First-principles data

formula  case  theory  remark  log10 of the equilibrium fractional coverage by the intact molecule, ignoring reactions (250 °C)
methylated amorphous SiO2 (a model of SiOCH), with 2.8 Si-CH3 and 1.4 OH per nm²  tetrakis(ethylmethylamido)hafnium adsorbed, 1.45 nm² cell, gas at 10 Pa  transition-state theory on optB88-vdW//r2SCAN+rVV10  not checked against measurements; one patch of a glass that a learned potential made; the slab may have a lower form  -3.8